Computed values

Crystal & System & Theory & Remark & Result \\
\hline
(0001)-cut slab of B4 (wurtzite, P63mc) GaN with 3 cationic layers and vacuum on both sides & 2×2 cell, with 1 × (N³⁻ added on the positive face and N³⁻ taken off on the negative face) per 35 Å² cell & r2SCAN+rVV10 & not checked against measurements & mean M–(μ_3-N) bond distance on the face with negative bound charge 1.86 Å; mean Bader charge q$_{B}$ of nitrogen with 3 cation neighbours at the negatively polarised face -1.49 e \\
(0001)-cut slab of B4 (wurtzite, P63mc) AlN with 10 cationic layers and vacuum on both sides & 2×2 cell, with 1 × (N³⁻ added on the positive face and N³⁻ taken off on the negative face) per 33 Å² cell & r2SCAN+rVV10 & not checked against measurements & mean d(M–N_3c) at the P⁺ surface 1.91 Å; average Bader charge of 3-fold coordinated N on the positive polar surface -2.11 e; mean d(M–N_4c) at the P⁺ surface 1.91 Å; average Bader charge of 4-fold coordinated N on the positive polar surface -2.40 e \\